Calculated properties

Calculations on CrS (P63/mmc, no. 194) (+2.4% isotropic strain within the (0001) plane) with BEEF-vdW yield a total energy per atom referenced to zero strain of 5.192 meV per atom and a ⟨σ∥⟩ (tension positive) of 2.173 GPa.
Calculations on Ba3Sn5 (Cmcm, no. 63) (+3% isotropic strain within the (001) plane) with PBEsol+D3 yield a total energy per atom referenced to zero strain of 13.07 meV per atom and a ⟨σ∥⟩ (tension positive) of 1.972 GPa.
With PET-OMat-S (machine-learned potential), we obtain for Pb2MgCdSn2Se6 (C2) (-1.5% biaxial strain in the (010) plane) a total energy per atom referenced to zero strain of 3.130 meV per atom and a ⟨σ∥⟩ (tension positive) of -1.263 GPa.
Calculations on Zn2SSe (Cm, no. 8) (uniaxial strain ε = -0.5% along [100]) with Stillinger-Weber (force field) yield a total energy per atom referenced to zero strain of 0.133 meV per atom and an applied uniaxial stress (σ > 0 for tension) of -0.390 GPa.
With r²SCAN, we obtain for Rh5PtNi4 (P3m1) (-2.4% uniaxial strain along [0001]) (remark: doubtful) a total energy per atom referenced to zero strain of 7.821 meV per atom and an applied uniaxial stress (σ > 0 for tension) of -7.652 GPa.
With r²SCAN, we obtain for Sc5RhPd4 (P4/mmm) (+2% biaxial strain in the (100) plane) (remark: doubtful) a total energy per atom referenced to zero strain of 8.676 meV per atom.
Calculations on In2GaPBi2 (I-4m2, no. 119) (shear strain of +1.2% between the [001] and [110] directions) with PET-OMAD-S (machine-learned potential) yield a total energy per atom referenced to zero strain of 0.385 meV per atom and a shearing stress of 0.314 GPa.
With CHGNet 0.3.0 (machine-learned potential), we obtain for Rb2PuO2Cl4 (C2/m) (+1.6% biaxial strain in the (001) plane) a total energy per atom referenced to zero strain of 0.933 meV per atom and a ⟨σ∥⟩ (tension positive) of 0.298 GPa.